First-principles data

| Compound | Symmetry | System | Method | Result |
|---|---|---|---|---|
| NaKPH | P3m1, no. 156 | - | r2SCAN | lowest optical phonon at the zone centre (negative if imaginary) 81.69 cm⁻¹; mean electronic relative permittivity 4.242; long-wavelength refractive index (mean over directions) 2.059 |
| BiSCl | P21/m, no. 11 | - | r2SCAN+D3(BJ) | lowest optical phonon at the zone centre (negative if imaginary) 35.17 cm⁻¹ |
| Cd3Be2S4Se | R3m | - | PBEsol | lowest optical phonon at the zone centre (negative if imaginary) 22.92 cm⁻¹ |
| yttrium lutetium vanadium oxide (YLuV2O8) | I-4, no. 82 | on the lattice of LuInV2O8 | PBEsol | lowest optical phonon at the zone centre (negative if imaginary) 131.3 cm⁻¹ |